First-principles data

| compound | case | functional | remark | result |
|---|---|---|---|---|
| hydroxylated wurtzite ZnO(0001) surface with 5.6 OH per nm² in bridge sites | - | HSE06 ΔSCF on r2SCAN+rVV10 geometries | the slab has an unscreened polarization field; its calibration, in a metal, may not carry over | core-level Zn 2p3/2 binding energy (interior line, about 5 Å deep, from the vacuum level, calibrated to one measured line) 1024.06 eV |
| amorphous InGaZnO4 with 6.9 OH groups/nm² | surface Zn atom (bonded to 4 O; 2.5 Å below the adsorbate-free surface's top heavy atom) beside intact adsorbed SiMe2(NMe2)2, adsorbed at a surface density of 0.86 × 10¹⁴ per cm² | r2SCAN ΔSCF on r2SCAN+rVV10 geometries | its lab check passed, but had no case like this; one small patch, and a learned potential made the glass; the surface is metastable, as it has a lower form; its calibration, in a metal, may not carry over; a bond of the surface opens | core-level Zn 2p3/2 binding energy (from the vacuum level of the adsorbate-free surface, calibrated to one measured line) 1025.80 eV |